Compound & Symmetry & Method & Remark & Wiedemann–Franz estimate of κ$_{e}$ at room temperature [W/(m·K)] & Ratio of bulk modulus to shear modulus & Longitudinal wave speed c$_{L}$ [km/s] & Speed of sound (transverse waves) [km/s] & v$_{m}$ [km/s] & θ$_{D}$ [K] & Minimum lattice thermal conductivity [W/(m·K)] \\
\hline
tetragonal ScPd$_{5}$P & P4/mmm & r2SCAN meta-GGA & metallic, and in good metals electrons carry most of the heat & 37 & 2.81 & 5.18 & 2.55 & 2.86 & 342 & 0.93 \\